Calculated properties

[r²SCAN] Sr2CaZn [P4mm]: density of states at the Fermi energy = 0.55 per eV per atom
[r²SCAN] Sr4Ca3Ag2 [C2/m]: density of states at the Fermi energy = 0.56 per eV per atom